DFT results

Nb₃S₄Se₂ (P3m1, No. 156) was studied in rev-vdW-DF2, where its DOS within ~0.2 eV of EF equals 0.934 states/eV per atom.
MgZn₃Se₄ (P4̄m2, No. 115) was studied in PBEsol+U, where its atomic volume equals 23.3 A^3/atom.